Computed values

We ran Stillinger-Weber (force field) on rhombohedral ordered Cd₀.₂Zn₀.₈S [R3m, No. 160] (+2% [0001] uniaxial strain) and found that its strain energy per atom is 2.041 meV atom⁻¹ and its uniaxial stress (tension positive) is 1.519 GPa.
We ran MACE-MPA-0 (machine-learned potential) on TiIrO4 [Cmmm] (+1% uniaxial strain along [001]) and found that its strain energy per atom is 0.826 meV atom⁻¹ and its uniaxial stress (tension positive) is 2.375 GPa.
We ran MACE-MPA-0 (machine-learned potential) on SiO2 [Pccn] (-0.8% biaxial strain in the (100) plane) and found that its strain energy per atom is 1.111 meV atom⁻¹ and its mean in-plane stress (negative in compression) is -1.599 GPa.
When alpha-aluminum trifluoride [R3̄c, No. 167] (biaxially strained by +3% in the (0001) plane) is calculated with PBE, the strain energy per atom is 3.881 meV atom⁻¹ and the mean in-plane stress (negative in compression) is 1.729 GPa.
When SnGeSiN4 [Pm] (-1.5% biaxial strain in the (100) plane, other dimensions held) is calculated with SevenNet-l3i5 (machine-learned potential), the strain energy per atom is 5.575 meV atom⁻¹ and the mean in-plane stress (negative in compression) is -4.558 GPa.
We ran PET-OMat-S (machine-learned potential) on trigonal CdZnSSe [P3m1, No. 156] (biaxially strained by +1% in the (0001) plane) and found that its strain energy per atom is 1.461 meV atom⁻¹ and its mean in-plane stress (negative in compression) is 0.933 GPa.
We ran non-SCC DFTB (tight binding) on cubic diamond (carbon) (+4.5% axial strain along [001] at fixed cross-section) and found that its strain energy per atom is 37.86 meV atom⁻¹ and its uniaxial stress (tension positive) is 46.14 GPa.
We ran LDA on SnGeSi2O8 [C2] (-3% biaxial strain in the (001) plane) (remark: doubtful: it includes the strain energy of another functional's geometry) and found that its strain energy per atom is -8.706 meV atom⁻¹.
When Co15Al4 [P4/mmm] (-2% biaxial strain in the (001) plane) is calculated with MEAM (force field), the strain energy per atom is 8.983 meV atom⁻¹ and the mean in-plane stress (negative in compression) is -6.143 GPa.
We ran rev-vdW-DF2 on W4SeTe7 [P3m1] (-1% biaxial strain in the (0001) plane) and found that its strain energy per atom is 2.614 meV atom⁻¹ and its mean in-plane stress (negative in compression) is -1.677 GPa.
When orthorhombic CdZn₂O₃ [Imm2, No. 44] (biaxially strained by +1% in the (001) plane) is calculated with PET-MAD-S 1.6 (machine-learned potential), the strain energy per atom is 0.514 meV atom⁻¹ and the mean in-plane stress (negative in compression) is 0.608 GPa.
We ran Stillinger-Weber (force field) on Zn3SSe2 [Cmc21] (-4.5% biaxial strain in the (100) plane) and found that its strain energy per atom is 38.44 meV atom⁻¹ and its mean in-plane stress (negative in compression) is -6.660 GPa.
When hexagonal Na₆PBi [P6̄m2, No. 187] ((0001) in-plane biaxial strain of +2.25%, no out-of-plane cell relaxation) is calculated with PBEsol, the strain energy per atom is 3.874 meV atom⁻¹ and the mean in-plane stress (negative in compression) is 1.193 GPa.
When Ba2SnTiO6 [P4/mmm] (+0.8% biaxial strain in the (001) plane) is calculated with PBE, the strain energy per atom is 1.496 meV atom⁻¹ and the mean in-plane stress (negative in compression) is 2.250 GPa.
When ZnSnBi2 [R3m] (+1.5% shear strain between [11-20] and [0001]) is calculated with PET-MAD-S 1.6 (machine-learned potential), the strain energy per atom is 0.279 meV atom⁻¹ and the shear component of the stress tensor is 0.193 GPa.
When orthorhombic Ti₂NbCN₂ [Amm2, No. 38] (biaxially strained by -1% in the (100) plane) is calculated with PET-OMAD-S (machine-learned potential), the strain energy per atom is 3.842 meV atom⁻¹ and the mean in-plane stress (negative in compression) is -6.416 GPa.
We ran GFN1-xTB (tight binding) on orthorhombic ordered Si₀.₅Ge₀.₅ [Pmma, No. 51] (biaxially strained by -3% in the (010) plane) and found that its strain energy per atom is 18.70 meV atom⁻¹ and its mean in-plane stress (negative in compression) is -4.221 GPa.
We ran PBE on monoclinic Ga₄Al₄NP₇ [Cm, No. 8] (under +1.2% shear between [001] and [010]) and found that its strain energy per atom is 0.386 meV atom⁻¹ and its shear component of the stress tensor is 0.525 GPa.
When tetragonal NaLiCu₂Se₂ [P4mm, No. 99] (+3% [001] uniaxial strain) is calculated with PW91, the strain energy per atom is 0.745 meV atom⁻¹ and the uniaxial stress (tension positive) is 0.519 GPa.
When tetragonal CaFCl [P4/nmm, No. 129] (biaxially strained by -1.5% in the (001) plane) is calculated with r2SCAN+D3(BJ), the strain energy per atom is 2.283 meV atom⁻¹ and the mean in-plane stress (negative in compression) is -1.316 GPa.
When 15R-zinc(II) sulfide (under +4.5% shear between [112̄0] and [11̄00]) is calculated with PET-OMat-S+D3(BJ) (machine-learned potential), the strain energy per atom is 3.975 meV atom⁻¹ and the shear component of the stress tensor is 1.469 GPa.
When hexagonal Ba₅Bi₃ [P6₃/mcm, No. 193] (+2% axial strain along [11̄00] at fixed cross-section) is calculated with PBEsol, the strain energy per atom is 3.181 meV atom⁻¹ and the uniaxial stress (tension positive) is 1.094 GPa.
We ran PBEsol on rhombohedral LuSc₃Ga₂Al₂O₁₂ [R3, No. 146] (-1.2% [0001] uniaxial strain) (remark: doubtful: it includes the strain energy of another functional's geometry) and found that its strain energy per atom is -1.556 meV atom⁻¹.
We ran SevenNet-l3i5 (machine-learned potential) on rhombohedral Al₂CS [R3̄m, No. 166] (+1% axial strain along [11̄00] at fixed cross-section) and found that its strain energy per atom is 0.960 meV atom⁻¹ and its uniaxial stress (tension positive) is 2.435 GPa.
When FeCoNi2 [Pmm2] (-3% biaxial strain in the (001) plane, other dimensions held) is calculated with PET-OMat-S (machine-learned potential), the strain energy per atom is 20.61 meV atom⁻¹ and the mean in-plane stress (negative in compression) is -9.538 GPa.
When orthorhombic HfZrTi₂O₈ [C222, No. 21] (biaxially strained by +3% in the (001) plane) is calculated with PBE, the strain energy per atom is 13.41 meV atom⁻¹ and the mean in-plane stress (negative in compression) is 5.627 GPa.
We ran PET-OMat-S (machine-learned potential) on rutile titanium(IV) oxide (biaxially strained by +1.5% in the (100) plane) and found that its strain energy per atom is 4.817 meV atom⁻¹ and its mean in-plane stress (negative in compression) is 4.809 GPa.
We ran MACE-MPA-0 (machine-learned potential) on hexagonal Ta₂Al₃C₄ [P6₃/mmc, No. 194] (biaxially strained by +1% in the (112̄0) plane) and found that its strain energy per atom is 2.798 meV atom⁻¹ and its mean in-plane stress (negative in compression) is 3.919 GPa.
When cubic barium titanium oxide (biaxially strained by -4.5% in the (110) plane) is calculated with PBE, the strain energy per atom is 67.58 meV atom⁻¹ and the mean in-plane stress (negative in compression) is -19.87 GPa.
We ran PBE on a sheet of hafnium(IV) selenide (HfSe₂) (in-plane εxx = εyy = +1.6%) and found that its strain energy per atom is 5.517 meV atom⁻¹ and its mean in-plane stress (σxx + σyy)/2 (negative in compression) is 1.301 N/m.
We ran PBE on Fe6CoPt [P4/mmm] (-3% uniaxial strain along [110], other dimensions held) (remark: doubtful) and found that its strain energy per atom is 9.655 meV atom⁻¹.
We ran PET-OMat-S (machine-learned potential) on monoclinic ordered Sc₀.₅Ga₀.₅N [Cm, No. 8] (biaxially strained by -1.5% in the (001) plane) and found that its strain energy per atom is 3.609 meV atom⁻¹ and its mean in-plane stress (negative in compression) is -2.959 GPa.